Computed values

We ran r²SCAN and r²SCAN+rVV10 on MgInGaSe4 in I-4 and found that its refractive index n⊥ for polarisation normal to c is 2.449 and its refractive index nc (E ∥ c) is 2.493.
We ran r2SCAN meta-GGA on monoclinic ZnCu2SiTeS3 in #8 and found that its refractive index for light polarized along the b axis is 2.713, its refractive index n for polarisation along θ = 73° from z, φ = 180° from x is 2.769 and its refractive index n for polarisation along θ = 17° from z, φ = 0° from x is 2.846.
When monoclinic AlGa3N4 in #6 is calculated with r2SCAN meta-GGA, the refractive index n for polarisation along θ = 4° from z, φ = 0° from x is 2.239, the refractive index for light polarized along the b axis is 2.242 and the refractive index n for polarisation along θ = 86° from z, φ = 180° from x is 2.272.
When AgIn4GaSe8 in P-42m is calculated with r²SCAN and r²SCAN+rVV10, the refractive index n⊥ for polarisation normal to c is 2.681 and the refractive index nc (E ∥ c) is 2.676.
We ran r2SCAN meta-GGA on stillwellite-type PrGeBO5 in #144 and found that its refractive index n⊥ for polarisation normal to c is 1.836 and its refractive index nc (E ∥ c) is 1.885.
We ran r2SCAN meta-GGA on orthorhombic AlSc3O6 in #36 and found that its refractive index na (E ∥ a) is 2.056, its refractive index for light polarized along the b axis is 2.023 and its refractive index nc (E ∥ c) is 2.052.
We ran r²SCAN and r²SCAN+rVV10 on SrCaMgP2 in Cmc21 and found that its refractive index na (E ∥ a) is 2.671, its refractive index for light polarized along the b axis is 2.650 and its refractive index nc (E ∥ c) is 2.665.
We ran r2SCAN meta-GGA on tetragonal Li2TeO4 in #91 and found that its refractive index n⊥ for polarisation normal to c is 1.766 and its refractive index nc (E ∥ c) is 1.798.
We ran r2SCAN meta-GGA on orthorhombic Hg2TeO3 in #28 and found that its refractive index na (E ∥ a) is 2.234, its refractive index for light polarized along the b axis is 2.226 and its refractive index nc (E ∥ c) is 2.237.
When Y3VO7 in C2221 is calculated with r2SCAN meta-GGA, the refractive index na (E ∥ a) is 2.239, the refractive index for light polarized along the b axis is 2.279 and the refractive index nc (E ∥ c) is 2.336.
We ran r²SCAN and r²SCAN+rVV10 on monoclinic BeCN2 in #8 and found that its refractive index n for polarisation along θ = 75° from z, φ = 0° from x is 1.638, its refractive index n for polarisation along θ = 15° from z, φ = 180° from x is 2.127 and its refractive index for light polarized along the b axis is 2.247.
When monoclinic Bi2GeO5 in #8 is calculated with r2SCAN meta-GGA, the refractive index n for polarisation along θ = 14° from z, φ = 0° from x is 1.948, the refractive index n for polarisation along θ = 76° from z, φ = 180° from x is 2.185 and the refractive index for light polarized along the b axis is 2.235.
When monoclinic La2BaGe2S8 in #9 is calculated with r²SCAN and r²SCAN+rVV10, the refractive index n for polarisation along θ = 68° from z, φ = 0° from x is 2.262, the refractive index for light polarized along the b axis is 2.280 and the refractive index n for polarisation along θ = 22° from z, φ = 180° from x is 2.326.
When tetragonal CuAgSr2S2F2 in #115 is calculated with r2SCAN meta-GGA, the refractive index n⊥ for polarisation normal to c is 2.266 and the refractive index nc (E ∥ c) is 1.993.
When CaSi7N10 in Pc is calculated with r2SCAN meta-GGA, the refractive index for light polarized along the b axis is 1.961, the refractive index n for polarisation along θ = 24° from z, φ = 0° from x is 1.963 and the refractive index n for polarisation along θ = 66° from z, φ = 180° from x is 1.981.
When orthorhombic Ag2CaSiS4 in #23 is calculated with r2SCAN meta-GGA, the refractive index na (E ∥ a) is 2.531, the refractive index for light polarized along the b axis is 2.297 and the refractive index nc (E ∥ c) is 2.482.
When β-VAgO3 in #8 is calculated with r2SCAN meta-GGA, the refractive index n for polarisation along θ = 40° from z, φ = 180° from x is 2.362, the refractive index n for polarisation along θ = 50° from z, φ = 0° from x is 2.526 and the refractive index for light polarized along the b axis is 2.549.
We ran r2SCAN meta-GGA on hexagonal Ba3Ti3O12B2 in #189 and found that its refractive index n⊥ for polarisation normal to c is 2.082 and its refractive index nc (E ∥ c) is 2.259.
We ran r²SCAN and r²SCAN+rVV10 on triclinic SnAg2SrSeS3 in #1 and found that its refractive index n for polarisation along θ = 88° from z, φ = −131° from x is 2.401, its refractive index n for polarisation along θ = 55° from z, φ = 137° from x is 2.635 and its refractive index n for polarisation along θ = 36° from z, φ = −38° from x is 2.721.
When CdAlSbSe in R3m is calculated with r²SCAN and r²SCAN+rVV10, the refractive index n⊥ for polarisation normal to c is 2.850 and the refractive index nc (E ∥ c) is 2.864.
We ran r2SCAN meta-GGA on tetragonal Al2GeSe in #122 and found that its refractive index n⊥ for polarisation normal to c is 3.020 and its refractive index nc (E ∥ c) is 3.075.
When tetragonal BeCdS2 in #122 is calculated with r2SCAN meta-GGA, the refractive index n⊥ for polarisation normal to c is 2.345 and the refractive index nc (E ∥ c) is 2.260.
When Be2Ge2AsP3 in C2 is calculated with r2SCAN meta-GGA, the refractive index n for polarisation along θ = 24° from z, φ = 0° from x is 3.130, the refractive index for light polarized along the b axis is 3.159 and the refractive index n for polarisation along θ = 66° from z, φ = 180° from x is 3.176.
When trigonal GaGeAsSe in #156 is calculated with r²SCAN and r²SCAN+rVV10, the refractive index n⊥ for polarisation normal to c is 3.155 and the refractive index nc (E ∥ c) is 2.739.
We ran r2SCAN meta-GGA on InS in R3m and found that its refractive index n⊥ for polarisation normal to c is 2.541 and its refractive index nc (E ∥ c) is 2.417.
We ran r2SCAN meta-GGA on orthorhombic Ag2BaSiS4 in #23 and found that its refractive index na (E ∥ a) is 2.440, its refractive index for light polarized along the b axis is 2.397 and its refractive index nc (E ∥ c) is 2.274.
We ran r²SCAN and r²SCAN+rVV10 on monoclinic Hf2Se3S3 in #6 and found that its refractive index n for polarisation along θ = 3° from z, φ = 180° from x is 2.338, its refractive index n for polarisation along θ = 87° from z, φ = 0° from x is 2.928 and its refractive index for light polarized along the b axis is 3.005.
We ran r2SCAN meta-GGA on Cu2WSe4 in P-42m and found that its refractive index n⊥ for polarisation normal to c is 2.706 and its refractive index nc (E ∥ c) is 2.295.
When Sn4SeS3 in Pm is calculated with r²SCAN and r²SCAN+rVV10, the refractive index n for polarisation along θ = 88° from z, φ = 0° from x is 3.495, the refractive index n for polarisation along θ = 2° from z, φ = 180° from x is 3.623 and the refractive index for light polarized along the b axis is 3.753.
When RuSbAs in Pmn21 is calculated with r2SCAN meta-GGA, the refractive index na (E ∥ a) is 4.236, the refractive index for light polarized along the b axis is 4.569 and the refractive index nc (E ∥ c) is 4.995.
When orthorhombic Cd2MgO3 in #36 is calculated with r2SCAN meta-GGA, the refractive index na (E ∥ a) is 2.060, the refractive index for light polarized along the b axis is 2.065 and the refractive index nc (E ∥ c) is 2.080.
When monoclinic GaCsHP3O10 in #5 is calculated with r2SCAN meta-GGA, the refractive index n for polarisation along θ = 58° from z, φ = 0° from x is 1.542, the refractive index for light polarized along the b axis is 1.547 and the refractive index n for polarisation along θ = 32° from z, φ = 180° from x is 1.566.